Computed values

| Formula | Symmetry | Case | Method | Remark | Result |
|---|---|---|---|---|---|
| Cu₂CdGeS₃Te | Cm, monoclinic | (010) facet, 7.9 Å thick layer | r2SCAN meta-GGA | - | electron affinity (EA) 3.89 eV |
| PtCu | Pm3̄m, cubic | - | GGA-PBEsol | - | theoretical band gap 0.00 eV |
| ScNbN₂ | P6₃/mmc, hexagonal | (112̄0) facet, 4.6 Å thick layer | mBEEF | - | vacuum work function 3.32 eV |
| ZrAl8B18 | C2/m | close pair | optB88-vdW | doubtful: it includes the strain energy of another functional's geometry | defect–defect interaction energy (negative if attractive) -0.244 eV |
| In₂Ga₄AlAs₇ | R3m, rhombohedral | In_Al⁰, 56-atom host supercell | HSE06 hybrid DFT | - | theoretical largest gap near E_F 0.682 eV; theoretical HOMO-LUMO gap 0.682 eV |
| Ga3Al3P2As4 | Pm | Cd substituting for Ga (site 1 of 3), 16.7% Cd | optB88-vdW | - | theoretical largest gap near E_F 0.999 eV; theoretical HOMO-LUMO gap 0.000 eV |
| V₅Ga₃ | Fmmm, orthorhombic | - | DFT-LDA | - | DOS near E_F (about ±0.4 eV) 0.701 states/eV per atom |
| InGa3PAs3 | R3m | (11-20) surface, 8.1 Å film | SOGGA | - | electron affinity (EA) 3.93 eV |
| Fe5Al3 | Im-3m | - | BEEF-vdW | - | DOS near E_F (about ±0.4 eV) 1.210 states/eV per atom; electron spin polarization in an energy window around E_F -45.69 %; highest spin magnetic moment among all atomic sites 2.503 Bohr magnetons |
| Zr4InSiC2 | P-6m2 | - | rev-vdW-DF2 | - | DOS near E_F (about ±0.4 eV) 0.362 states/eV per atom |
| Mg₃Rh₃In | R3̄m, rhombohedral | - | TM | - | DOS near E_F (about ±0.4 eV) 0.309 states/eV per atom |
| Pd₅HgAs | P4/mmm, tetragonal | Co_Pd (12-fold site), 1 out of 20 | r²SCAN+rVV10 | - | substitution energy E_sub 0.92 eV |
| cubic antiperovskite Ca₃GeO | Pm3̄m, cubic | Ba_Ca, 1 out of 21 | DFT-LDA | doubtful: the k-points may have missed a band edge, or a crossing of bands | theoretical HOMO-LUMO gap 0.117 eV |
| Sc4AgCu2Ga | R-3m | Li substituting for Ag, 1 in 4 | MACE-MPA-0 (machine-learned potential) | - | substitution energy E_sub 0.76 eV |
| Pd₆Cu₅Ge | - | (010)-oriented film, film thickness ~13 Å, plane indexed on the ordered lattice | r2SCAN meta-GGA | - | DOS near E_F (about ±0.2 eV) 0.299 states/eV per atom |
| Ag₃CuAl₂ | P4mm, tetragonal | (110) facet, 10.7 Å thick layer | DFT-LDA | - | vacuum work function 4.72 eV |
| Hf₂ZrSnSe₈ | C2/m, monoclinic | - | DFT-LDA | - | theoretical band gap 0.00 eV |
| TaRhNiZn | I-4m2 | (100) surface, 5.8 Å film | r2SCAN meta-GGA | - | avg. NN distance r_NN 2.565 Å; distance between the top and bottom atomic planes of the slab 4.189 Å; shortest interatomic distance d_min 2.476 Å |
| CaPd2Sn | Pmmn | - | PET-MAD-S 1.6 (machine-learned potential) | - | Voigt–Reuss–Hill shear modulus 18.69 GPa; E_Hill 49.32 GPa; Poisson's ratio (Voigt–Reuss–Hill average) 0.320; v_L (polycrystal) 3.130 km/s; transverse wave speed c_T in a polycrystalline solid 1.612 km/s; elastic-constant Debye temperature T_D 193.4 K |
| NbWMoSe₆ | Cm, monoclinic | two-dimensional crystal, 1L nanosheet | PBEsol+DMFT | - | long-time d-shell moment in the paramagnet (maximum over sites) 0.261 Bohr magnetons; maximum instantaneous local moment of a d shell 1.706 Bohr magnetons; quasiparticle mass enhancement 1/Z 1.121 |
| PdIn₂ | I4/mcm, tetragonal | (100) facet, 9.8 Å thick layer | v2-sregTM | - | theoretical band gap 0.00 eV |
| Pt5NiGe4 | Amm2 | (010) surface, 3.5 Å film | GGA-PBEsol | - | surface energy per unit area 1.03 J m⁻² |
| Y₈GeAs₄S₃ | R3̄m, rhombohedral | Sn_As (site 2 of 2), 1 out of 8 | HSE06 hybrid DFT | - | DOS near E_F (about ±0.4 eV) 0.180 states/eV per atom |
| Ca2Al2O5 | Ima2 | Se substituting for O (site 3 of 3), 1 in 20 | DD-PBE0 | - | theoretical largest gap near E_F 6.232 eV; theoretical HOMO-LUMO gap 6.232 eV |